According to LAK on r²SCAN geometries, an O atom (bonded to 2 In and 1 Ga; 3.07 Å from the defect) at an O vacancy holding one H (charge +1; as H on metal; the missing O was bonded to 2 In, 1 Ga and 1 Zn; nearest metals Ga at 1.9 Å, Zn at 2.5 Å, In at 2.7 Å, In at 3.1 Å and In at 3.6 Å) in amorphous In-Ga-Zn oxide (In:Ga:Zn = 3:2:1) (remark: such values missed their lab check; a learned potential made the glass) has a quadrupole coupling C_Q of ¹⁷O of 5.03 MHz.
At the RPBE//rev-vdW-DF2 level, an intermetallic Al<sub>3</sub>Ti(1 0 1) slab [I4/mmm] (outer planes as cut: Al/Ti/Al/Al at depths of 0.0/0.9/1.8/2.6 Å, axes: 3.8 × 3.8 × 8.6 Å) (remark: not checked against measurements) shows a work function of 4.26 eV.